compound & system & theory & effective coordination number of O & d$_{mean}$(O), bond length [Å] \\
\hline
polar orthorhombic Hf$_{0.5}$Zr$_{0.5}$O$_2$ (space group 29) with cation-site Mg at 3.12% and compensating O vacancies on 1.56% of the O sublattice & (001) film at -2% biaxial strain, one quasi-random Zr16Hf15MgO63 cell & r²SCAN+rVV10 & 3.4 & 2.118 \\